First-principles data

* trigonal intermetallic Y₃Cu₂Ga(0001) surface (space group P3̄m1): DFT-r2SCAN E_surf 1.18 J m-2
* orthorhombic intermetallic YPd₄Au₃(010) surface (space group Pmma): DFT-r2SCAN E_surf 1.39 J m-2
* Ni3Cu (space group Pm-3m), (221) surface: DFT-r2SCAN E_surf 2.23 J m-2
* rhombohedral intermetallic Hf₂Co₁₇(112̄3) surface (space group R3̄m): DFT-r2SCAN E_surf 2.46 J m-2
* cubic Li₃Bi(111) surface: DFT-r2SCAN (remark: may be polar) E_surf 0.65 J m-2
* triclinic BaGa₂GeS₆(11̄0) surface (space group P1): DFT-r2SCAN E_surf 0.51 J m-2
* orthorhombic titanium molybdenum boride (Ti₃Mo₃B₄) (space group Amm2), (113) face: DFT-r2SCAN E_surf 3.23 J m-2
* rhombohedral Pb₄Hf₃TeO₁₃(0001) surface (space group R3m): DFT-r2SCAN (remark: may be polar) E_surf 0.98 J m-2